Simulation summary

Formula  Symmetry  Case  Method  Remark  ⁶⁹Ga isotropic hyperfine coupling [MHz]  Ga-69 dipolar hyperfine constant A<sub>dip</sub> (A∥ = A<sub>iso</sub> + 2A_dip) [MHz]
wurtzite GaN  P63mc  Mn on Ga's site next to a vacancy of Ga, charge -3, spin 2, about Cs symmetry, nucleus: Ga with 4 N at 1.87 to 1.97 Å, 3.14 Å from the atom with the most spin, mean of 2 alike  PBEsol on HSE06 geometries  may be spin-contaminated; the isotropic part lacks core polarization  44.4  2.04
zinc-blende GaP  F-43m  Hf on Ga's site, charge -1, spin 1, about C3v symmetry, nucleus: Ga with 4 P at 2.34 to 2.37 Å, 3.88 Å from the atom with the most spin, mean of 3 alike  PBEsol on HSE06 geometries  the isotropic part lacks core polarization  105  1.43
zinc-blende GaAs  F-43m  Ga on As's site next to N on As's site, charge +1, spin 1/2, about C1 symmetry, nucleus: Ga with 3 Ga at 2.46 to 2.56 Å, part of the defect and with the most spin  DD-PBE0 on HSE06 geometries  the isotropic part lacks core polarization  -71.9  74.9
beta-gallium oxide  -  (Fe<sub>Ga</sub>–N<sub>O</sub>) defect complex, charge +1, spin 5/2, on the Ga site with 6 O at a mean 2.00 Å and the O site with 3 Ga at a mean 1.87 Å, about Cs symmetry, nucleus: Ga with 6 O at 1.93 to 2.07 Å, 3.07 Å from the atom with the most spin, mean of 2 alike  PBEsol on HSE06 geometries  the isotropic part lacks core polarization  6.97  0.76